Calculated properties

compound  theory  Δz of Sn from the topmost clean-surface atoms (positive outward) [angstrom]  Sn off-centering distance [angstrom]  Sn–Rh nearest-neighbour distance [angstrom]  Bader charge of the tin atom [e]  Δr_max (host atoms) [angstrom]
Sn in place of one Rh atom in the top plane of the stepped Rh(211) surface  rev-vdW-DF2  0.29  0.30  2.76  0.53  0.06